{"formula": "alpha-Al2O3", "sg": "R-3c", "case": "fluorine–fluorine defect pair (F_{O}–F_{O}), charge -2, atom: F with 3 Al at 1.78 to 2.16 Å, 1 F at 2.13 Å and 1 O at 2.27 Å, part of the defect", "xc": "r2SCAN ΔSCF", "remark": "such values missed their lab check, which had only other elements", "F 1s BE shift referenced to the fluorine-on-oxygen defect with charge +1 [eV]": -3.51, "initial-state component of the F 1s XPS chemical shift, referenced to fluorine substituting for oxygen in the +1 charge state [eV]": -3.32, "core-hole screening contribution to the F 1s binding-energy shift with respect to substitutional F_O with charge +1 [eV]": -0.19}
{"formula": "amorphous SiO2 surface with Si-CH3 species at an areal density of 4.1 nm⁻²", "case": "F atom (in a molecule with no bond to the surface; bonded to C; one of 3 alike) of intact adsorbed CF3COOH, coverage 0.69 per nm²", "xc": "PBEsol ΔSCF on r2SCAN+rVV10 geometries", "remark": "not checked against measurements; one small patch, and a learned potential made the glass", "ΔBE(F 1s) vs. F bonded to C in CF3COOH(g) [eV]": -1.22}
{"formula": "a-HfO2 (6.7 OH/nm²)", "case": "F atom (bonded to B; accepting an H bond from O; one of 2 alike) of intact adsorbed BF3, coverage 0.84 per nm²", "xc": "HSE06 ΔSCF on r2SCAN+rVV10 geometries", "remark": "not checked against measurements; one small patch, and a learned potential made the glass; a bond of the surface opens", "ΔBE(F 1s) vs. F bonded to B in BF3(g) [eV]": -3.99}
{"formula": "pristine p(2×2)-reconstructed Si(100) with buckled dimers", "case": "F atom (bonded to C, and to Si of the surface) of intact adsorbed CH3F, coverage 0.85 per nm²", "xc": "HSE06 ΔSCF on r2SCAN+rVV10 geometries", "remark": "not checked against measurements; less sure, as electrons probably drifted into a level that the hole pulls down", "ΔBE(F 1s) vs. F bonded to C in CH3F(g) [eV]": -0.34}